## ordered Cs$_{0.5}$Rb$_{0.5}$GaO$_{2}$ (Pbca)
r²SCAN+rVV10 results
formation energy: -2.04 eV/atom

## HfTeS (P$\bar{3}$m1)
r²SCAN results
formation energy: -1.36 eV/atom

## lutetium borate (P$\bar{6}$2c)
PBE0 results
formation energy: -3.16 eV/atom

## SrTa$_{2}$N$_{4}$ (P2$_{1}$/c)
HSE results
formation energy: -1.18 eV/atom

## SrI$_{2}$·6H$_{2}$O (P321)
r²SCAN+rVV10 results
formation energy: -1.23 eV/atom
observed: formation enthalpy = -571.2 kcal/mol for SrI2(H2O)6 (single crystal, 298 K)

## Na$_{3}$Cu$_{9}$Hf$_{4}$Ti$_{2}$O$_{18}$ (C222$_{1}$), no spin
HSE results
formation energy: -2.15 eV/atom

## Y3CO (C2/m)
r²SCAN results
formation energy: -1.51 eV/atom

## iron oxyfluoride (P$\bar{6}$m2)
r²SCAN+U results
formation energy: -2.02 eV/atom

## Cu$_{5}$V$_{2}$O$_{8}$ (P$\bar{1}$)
r²SCANh results
formation energy: -1.49 eV/atom

## Fe$_{3}$Pd (Pm$\bar{3}$n)
r²SCAN results
formation energy: -0.01 eV/atom

## In2PbSn2 (Cmcm)
r²SCAN results
formation energy: 0.08 eV/atom

## Cs$_{4}$NbInP$_{4}$ (I222)
HSE results
formation energy: -0.56 eV/atom

## AcGaO$_{3}$ (Pm$\bar{3}$m)
r²SCAN results
formation energy: -2.96 eV/atom

## YBi7Ti6O24 (P1)
r²SCAN results
formation energy: -2.47 eV/atom

## palladium dioxide (P$\bar{3}$m1)
rev-vdW-DF2 results
formation energy: -0.48 eV/atom

## YCo$_{2}$B$_{2}$ (I4/mmm)
r²SCAN results
formation energy: -0.53 eV/atom